Computed values

crystal; system; functional; remark; log10 k_uni (k_uni in s⁻¹, summed over all one-step decomposition channels) at 100 °C; log10 k_uni (k_uni in s⁻¹, summed over all one-step decomposition channels) at 200 °C; log10 k_uni (k_uni in s⁻¹, summed over all one-step decomposition channels) at 300 °C; log10 k_uni (k_uni in s⁻¹, summed over all one-step decomposition channels) at 400 °C; T at which k_uni,tot = 0.01 s⁻¹ (one-step decomposition) [°C]
gaseous SiCl3OC(CH3)(CHC(CH3)(O)); 10 Pa in 100 Pa of N2; unimolecular rate theory on r2SCAN-D4//PBE0-D3(BJ); "the same calculation in ωB97M-V missed its lab check on main-group rates; faster routes may be missing"; -26.5; -17.6; -11.5; -6.9; 550